{"compound": "Mn2MoF7", "space_group": "C222_1", "system": "(100) face", "method": "r2SCAN+U", "specific surface energy [J m-2]": 0.65}
{"compound": "antifluorite dirubidium telluride", "space_group": "Fm-3m", "system": "(331) face", "method": "r2SCAN+rVV10", "specific surface energy [J m-2]": 0.24}
{"compound": "perovskite cerium tantalum nitride", "space_group": "Pnma", "system": "(121) face", "method": "r2SCAN", "specific surface energy [J m-2]": 1.48}
{"compound": "FeScO3", "space_group": "P6_3cm", "system": "(21-30) face", "method": "r2SCAN+U", "specific surface energy [J m-2]": 1.26}
{"compound": "Mg2MnNi2Ga", "space_group": "C2", "system": "(201) face", "method": "r2SCAN", "specific surface energy [J m-2]": 1.46}
{"compound": "c-trihafnium tetranitride", "system": "(100) face, alternative termination", "method": "r2SCAN", "remark": "may be polar", "specific surface energy [J m-2]": 2.42}
{"compound": "La4SbO4I", "space_group": "C2/m", "system": "(101) face", "method": "r2SCAN+D4", "specific surface energy [J m-2]": 0.76}
{"compound": "MgTi4Mn2", "space_group": "R-3m", "system": "(02-27) face", "method": "r2SCAN", "specific surface energy [J m-2]": 1.71}
{"compound": "LaMg2H7", "space_group": "P4_12_12", "system": "(001) face", "method": "r2SCAN", "specific surface energy [J m-2]": 0.70}
{"compound": "Sc2Pd3PtGa2", "space_group": "Pmc2_1", "system": "(010) face", "method": "r2SCAN", "specific surface energy [J m-2]": 1.51}
{"compound": "ScCoPdIn", "space_group": "P4/nmm", "system": "(112) surface", "method": "r2SCAN", "specific surface energy [J m-2]": 1.51}
{"compound": "LaCoNiIr3", "space_group": "P-6m2", "system": "(30-31) face", "method": "r2SCAN", "specific surface energy [J m-2]": 2.12}
{"compound": "Nb6WBi", "space_group": "Pm-3", "system": "(211) face", "method": "r2SCAN", "specific surface energy [J m-2]": 2.24}
{"compound": "Mg4NiMn3O8", "space_group": "C222", "system": "(021) face", "method": "r2SCAN+U", "specific surface energy [J m-2]": 1.31}
{"compound": "SrNdCrRuO6", "space_group": "P2_1", "system": "(001) face", "method": "r2SCAN", "specific surface energy [J m-2]": 1.43}
{"compound": "rutile niobium(IV) oxide", "space_group": "P4_2/mnm", "system": "(101) face", "method": "r2SCAN", "specific surface energy [J m-2]": 1.05}
{"compound": "FeZnP2", "space_group": "P6_3/mmc", "system": "(10-13) face", "method": "r2SCAN", "specific surface energy [J m-2]": 0.68}
{"compound": "V6InSn", "space_group": "Pm-3", "system": "(100) face", "method": "PBEsol", "specific surface energy [J m-2]": 2.08}
{"compound": "NaFe4N4", "space_group": "P-3m1", "system": "(10-10) surface", "method": "r2SCAN", "specific surface energy [J m-2]": 1.21}
{"compound": "CdSeO4", "space_group": "Cmcm", "system": "(112) surface", "method": "r2SCAN+rVV10", "specific surface energy [J m-2]": 0.60}
{"compound": "Pb2ScOsO6", "space_group": "C2/m", "system": "(11-2) face", "method": "r2SCAN", "specific surface energy [J m-2]": 1.07}
{"compound": "Y2Be2ZrO7", "space_group": "C2/c", "system": "(31-4) face", "method": "r2SCAN", "specific surface energy [J m-2]": 0.96}
{"compound": "LiLa4MoTc2O12", "space_group": "P-1", "system": "(112) face", "method": "r2SCAN", "specific surface energy [J m-2]": 1.28}
{"compound": "MgIn2Sn2Sb2", "space_group": "R-3m", "system": "(01-15) face", "method": "r2SCAN", "specific surface energy [J m-2]": 0.45}
{"compound": "YCoSi2", "space_group": "Immm", "system": "(105) face, spin-unpolarized", "method": "r2SCAN", "specific surface energy [J m-2]": 1.43}
{"compound": "CrMnFeC", "space_group": "Pna21", "system": "(101) surface", "method": "r2SCAN", "specific surface energy [J m-2]": 2.17}
{"compound": "Pb2MgIrO6", "space_group": "C2/m", "system": "(111) surface", "method": "r2SCAN", "specific surface energy [J m-2]": 0.91}
{"compound": "NaIn3", "space_group": "C2/m", "system": "(11-2) face", "method": "r2SCAN", "specific surface energy [J m-2]": 0.46}
{"compound": "tetragonal pentamolybdenum trisilicide", "system": "(210) face", "method": "r2SCAN", "specific surface energy [J m-2]": 2.61}
{"compound": "CdIn2SnBi4", "space_group": "I-42m", "system": "(213) face", "method": "r2SCAN+rVV10", "specific surface energy [J m-2]": 0.52}
{"compound": "Nb2Fe", "space_group": "I4/mmm", "system": "(101) face", "method": "r2SCAN", "specific surface energy [J m-2]": 2.72}
{"compound": "Fe2TiSi", "space_group": "Fm-3m", "system": "(111) face, spin-unpolarized", "method": "r2SCAN", "remark": "may be polar", "specific surface energy [J m-2]": 3.51}